1. CuMnSe4 (copper manganese selenide) in P21/c: r²SCAN mean atoms-in-molecules (AIM) charge on Cu 0.55 e, mean atoms-in-molecules (AIM) charge on Mn 1.15 e, mean atoms-in-molecules (AIM) charge on Se -0.42 e
2. Rb3As2Br6Cl3 in P-3m1: r2SCAN+rVV10 mean atoms-in-molecules (AIM) charge on Rb 0.88 e, mean atoms-in-molecules (AIM) charge on As 1.14 e, mean atoms-in-molecules (AIM) charge on Br -0.49 e, mean atoms-in-molecules (AIM) charge on Cl -0.66 e